Calculated properties

When a surface F atom (bonded to Al, and to Al of the adsorbate; 0.1 Å below the adsorbate-free surface's top heavy atom; one of 2 alike) beside reacted AlMe2Cl (split into C2H6Al (on Al and F) and Cl (on Al)) on F/AlN(0001) at θ = 0.75 F per surface Al (adsorption density 1.00 nm⁻²) is calculated with PBEsol ΔSCF on r2SCAN+rVV10 geometries (remark: its lab check passed, but had no case like this; the slab has an unscreened polarization field; the slab's own field lowers the top's lines by roughly 0.55 eV against the substrate's; other products may be lower), the core-level F 1s binding energy (from the vacuum level of the adsorbate-free surface, calibrated to one measured line) is 693.39 eV.
We ran RPBE ΔSCF on r2SCAN+rVV10 geometries on an F atom (bonded to H, and to Ru of the surface; donating an H bond to O) of intact adsorbed HF on Ru(0001), with a quarter layer of O in hcp hollows (2×2) (coverage 0.99 per nm²) (remark: its lab check passed, but had no case like this) and found that its core-level F 1s binding energy (from the Fermi level, calibrated to one measured line) is 686.36 eV.
When an F atom (bonded to C; one of 3 alike) of intact adsorbed CF3COOH on hydroxylated α-Al2O3(0001) surface with 15.3 bridging OH groups per nm² (adsorption density 0.73 nm⁻²) is calculated with r2SCAN ΔSCF on r2SCAN+rVV10 geometries (remark: its lab check passed, but had no case like this; partly dissociated, with a bond stretched by over 18%), the core-level F 1s binding energy (from the vacuum level of the adsorbate-free surface, calibrated to one measured line) is 692.64 eV.
When a surface F atom (bonded to Hf, and to Mo of the adsorbate; 0.6 Å below the adsorbate-free surface's top heavy atom) beside intact adsorbed MoO2Cl2 on fluorinated monoclinic HfO2(-111) with a surface F density of 18.3 × 10¹⁴ cm⁻² (adsorption density 0.76 nm⁻²) is calculated with r2SCAN ΔSCF on r2SCAN+rVV10 geometries (remark: its lab check passed, but had no case like this; the surface is metastable, as it has a lower form; a bond of the surface opens), the core-level F 1s binding energy (from the vacuum level of the adsorbate-free surface, calibrated to one measured line) is 691.83 eV.
We ran r2SCAN ΔSCF on r2SCAN+rVV10 geometries on an F atom (bonded to Mo; F-Mo 1.85 Å) of intact adsorbed MoF6 on NiAl(110) (clean surface) (adsorption density 1.08 nm⁻²) (remark: its lab check passed, but had no case like this; partly dissociated, with a bond stretched by over 18%) and found that its core-level F 1s binding energy (from the Fermi level, calibrated to one measured line) is 683.76 eV.
We ran HSE06 ΔSCF on r2SCAN+rVV10 geometries on an F atom (bonded to Si of the surface) of reacted ClF3 (split into ClF (with no bond to the surface), CH3F (with CH3 from the slab, with no bond to the surface) and F (on Si)) on low-cristobalite SiO2(101) with surface Si–CH3 species at an areal density of 4.9 nm⁻² (adsorption density 0.61 nm⁻²) (remark: its lab check passed, but had no case like this; other products may be lower) and found that its core-level F 1s binding energy (from the vacuum level of the adsorbate-free surface, calibrated to one measured line) is 691.75 eV.
We ran r2SCAN ΔSCF on r2SCAN+rVV10 geometries on an F atom (bonded to Si of the surface; one of 2 alike) of reacted XeF2 (split into Xe (with no bond to the surface) and 2 × F (on Si)) on Si(100)-(2×1), with one F on each dimer atom (coverage 0.85 per nm²) (remark: its lab check passed, but had no case like this; other products may be lower) and found that its core-level F 1s binding energy (from the vacuum level of the adsorbate-free surface, calibrated to one measured line) is 692.10 eV.
When an F atom (bonded to Hf; accepting an H bond from N; one of 2 alike) of intact adsorbed HfF4 on β-Si3N4(0001) slab terminated by 6.0 NH2 and 6.0 NH per square nanometer of surface (adsorption density 0.67 nm⁻²) is calculated with PBEsol ΔSCF on r2SCAN+rVV10 geometries (remark: its lab check passed, but had no case like this), the core-level F 1s binding energy (from the vacuum level of the adsorbate-free surface, calibrated to one measured line) is 688.80 eV.